First-principles data

## double perovskite Sr2ZnMoO6 [No. 87], (112) surface plane
the study of adsorption in HSE06+D4 (starting from r²SCAN's structures) results
adsorption energy E_ads of OH calculated using HSE06 with the D4 dispersion correction: 0.46 eV

## Hf3P2 [Pnma]
DFT-r2SCAN results
elongation of the crystal's equilibrium form: 1.07
degree of flatness of the equilibrium particle shape: 1.017
surface area fraction of the dominant form on the equilibrium crystal shape: 26 %
mean specific surface energy of the Wulff polyhedron: 1.82 J/m2
energy of formation for a particle 5 nanometres in size: -1.004 eV atom⁻¹
sphericity of the Wulff shape: 0.95

## MgMo3S4 [No. 2]
a fit to the RPA's screening (on r²SCAN's bands) results
inverse screening length: 1.37 Å⁻¹

## caesium zinc phosphate [No. 33]
DFT-HSE06 results
calculated bandgap: 6.06 eV